When the B interstitial (B_{i}) in monoclinic HfO2 [P21/c] (charge 0, spin 1/2, about C1 symmetry, nucleus: O with 3 Hf at 2.01 to 2.11 Å, 2.63 Å from the atom with the most spin) is calculated with DD-PBE0 on HSE06 geometries (remark: this charge is never the stable one), the isotropic ¹⁷O hyperfine coupling a is -13.4 MHz, the axial ¹⁷O hyperfine coupling b (A∥ = a + 2b) is -3.16 MHz, the quadrupole coupling eQVzz/h of ¹⁷O is 0.81 MHz and the net spin on the atom (in its Voronoi cell) is 0.025 electrons.

We ran DD-PBE0 on HSE06 geometries on Sn substituting for Si complexed with a vacant O site (SnSi–VO) in quartz (SiO2) [P3221] (charge +1, spin 1/2, about C1 symmetry, nucleus: O with 1 Si at 1.60 Å and 1 Sn at 1.94 Å, 1.94 Å from the atom with the most spin) (remark: this charge is never the stable one) and found that its isotropic ¹⁷O hyperfine coupling a is -76.3 MHz, its axial ¹⁷O hyperfine coupling b (A∥ = a + 2b) is -11.8 MHz, its quadrupole coupling eQVzz/h of ¹⁷O is -6.03 MHz and its net spin on the atom (in its Voronoi cell) is 0.072 electrons.

We ran r2SCAN on HSE06 geometries on Si on Ga's site next to Zn on Ga's site in InGaZnO4 [P2/m] (Ga and Zn ordered in rows, charge +1, spin 1/2, about C1 symmetry, nucleus: O with 1 Ga at 1.94 Å and 2 Zn at 2.06 to 2.15 Å, with the most spin) (remark: in a test radical the isotropic part was over 25% off the all-electron value) and found that its isotropic ¹⁷O hyperfine coupling a is -75.5 MHz and its axial ¹⁷O hyperfine coupling b (A∥ = a + 2b) is -88.7 MHz.

We ran r2SCAN on HSE06 geometries on B on C's site next to O on C's site in 4H-SiC [P63mc] (4H polytype, charge 0, spin 1/2, on the hexagonal site of C and the quasi-cubic site of C, about Cs symmetry, nucleus: O with 3 Si at 1.81 to 1.88 Å, part of the defect, 2.63 Å from the atom with the most spin) (remark: in a test radical the isotropic part was over 25% off the all-electron value) and found that its isotropic ¹⁷O hyperfine coupling a is -170 MHz and its axial ¹⁷O hyperfine coupling b (A∥ = a + 2b) is -10.3 MHz.

When Se substituting for O (SeO) in wurtzite ZnO [P63mc] (charge +1, spin 1/2, about C1 symmetry, nucleus: O with 4 Zn at 1.92 to 2.00 Å, 3.28 Å from the atom with the most spin) is calculated with r2SCAN on HSE06 geometries (remark: rough, as it's sensitive to the k-mesh; in a test radical the isotropic part was over 25% off the all-electron value), the isotropic ¹⁷O hyperfine coupling a is -3.33 MHz and the axial ¹⁷O hyperfine coupling b (A∥ = a + 2b) is -3.88 MHz.

We ran DFT-HSE06 on N substituting for O (NO) in monoclinic ZrO2 (charge 0, spin 1/2, on the O site with 3 Zr at a mean 2.09 Å, about C1 symmetry, nucleus: O with 4 Zr at 2.16 to 2.27 Å, 2.99 Å from the atom with the most spin, mean of 2 alike) (remark: this charge is never the stable one) and found that its isotropic ¹⁷O hyperfine coupling a is -4.42 MHz, its axial ¹⁷O hyperfine coupling b (A∥ = a + 2b) is -2.25 MHz, its quadrupole coupling eQVzz/h of ¹⁷O is -0.75 MHz, its field-gradient asymmetry η is 0.59, its net spin on the atom (in its Voronoi cell) is 0.013 electrons and its net s spin on the atom (in its PAW sphere) is 0.001 electrons.

When C substituting for O (CO) in alpha-Al2O3 (charge +3, spin 1/2, about C1 symmetry, nucleus: O with 1 C at 1.41 Å and 3 Al at 1.89 to 2.19 Å, 1.41 Å from the atom with the most spin) is calculated with DFT-HSE06, the isotropic ¹⁷O hyperfine coupling a is -9.17 MHz, the axial ¹⁷O hyperfine coupling b (A∥ = a + 2b) is -14.9 MHz, the quadrupole coupling eQVzz/h of ¹⁷O is -7.81 MHz, the field-gradient asymmetry η is 0.49, the net spin on the atom (in its Voronoi cell) is 0.078 electrons and the net s spin on the atom (in its PAW sphere) is 0.001 electrons.

We ran r2SCAN on HSE06 geometries on a vacancy of Si in HfSiO4 [I41/amd] (charge -2, spin 1, about C2 symmetry, nucleus: O with 2 Hf at 1.93 to 1.98 Å, 2.58 Å from the atom with the most spin, mean of 2 alike) (remark: this charge is never the stable one; in a test radical the isotropic part was over 25% off the all-electron value) and found that its isotropic ¹⁷O hyperfine coupling a is -10.2 MHz and its axial ¹⁷O hyperfine coupling b (A∥ = a + 2b) is -3.27 MHz.

When F substituting for O complexed with a vacant N site (FO–VN) in sinoite (Si2N2O) (charge +1, spin 1/2, about C1 symmetry, nucleus: O with 2 Si at 1.60 to 1.64 Å, 3.82 Å from the atom with the most spin) is calculated with DD-PBE0 on HSE06 geometries (remark: this charge is never the stable one), the isotropic ¹⁷O hyperfine coupling a is -51.7 MHz, the axial ¹⁷O hyperfine coupling b (A∥ = a + 2b) is -5.53 MHz, the quadrupole coupling eQVzz/h of ¹⁷O is -5.18 MHz and the net spin on the atom (in its Voronoi cell) is 0.038 electrons.

When Al substituting for La (AlLa) in hexagonal La2O3 [P-3m1] (charge +1, spin 1/2, about Cs symmetry, nucleus: O with 4 La at 2.38 to 2.44 Å, 2.96 Å from the atom with the most spin, mean of 2 alike) is calculated with r2SCAN on HSE06 geometries (remark: in a test radical the isotropic part was over 25% off the all-electron value), the isotropic ¹⁷O hyperfine coupling a is -3.53 MHz and the axial ¹⁷O hyperfine coupling b (A∥ = a + 2b) is -4.65 MHz.

We ran DFT-HSE06 on C substituting for O (CO) in rock-salt MgO (charge +3, spin 1/2, about Cs symmetry, nucleus: O with 6 Mg at 1.90 to 2.20 Å, 3.09 Å from the atom with the most spin, mean of 2 alike) (remark: this charge is never the stable one) and found that its isotropic ¹⁷O hyperfine coupling a is -2.42 MHz, its axial ¹⁷O hyperfine coupling b (A∥ = a + 2b) is -1.45 MHz, its quadrupole coupling eQVzz/h of ¹⁷O is 0.69 MHz, its field-gradient asymmetry η is 0.58, its net spin on the atom (in its Voronoi cell) is 0.007 electrons and its net p spin on the atom (in its PAW sphere) is 0.006 electrons.